Calculations on a polar o-phase (Pca21) HfO₂ (001) film with 6 layers of metal ions and vacuum on both sides (polar axis c, in-plane lattice relaxed, with areas as cut, with 1 × (OH⁻ added on the positive face and H⁺ added on the negative face) per 26 Å² cell) with r²SCAN+rVV10 (remark: not checked against measurements) yield a lower principal in-plane strain from the bulk's lattice (positive if tensile) of -1.64 %, a higher principal in-plane strain from the bulk's lattice (positive if tensile) of 1.17 % and an energy gained by relaxing the in-plane lattice of 11.6 meV per cation.
With r²SCAN+rVV10, we obtain for an unsupported 4-cation-layer ZrO₂ (110) slab cleaved from the tetragonal P42/nmc phase (hkl for a 3.6 × 3.6 × 5.2 Å cell, adsorbate-free, in-plane cell optimized, symmetry enforced, areas quoted as cleaved) (remark: not checked against measurements; keeps its phase only while its symmetry is held) a lower principal in-plane strain from the bulk's lattice (positive if tensile) of -2.51 %, a higher principal in-plane strain from the bulk's lattice (positive if tensile) of -1.49 % and an energy gained by relaxing the in-plane lattice of 34.4 meV per cation.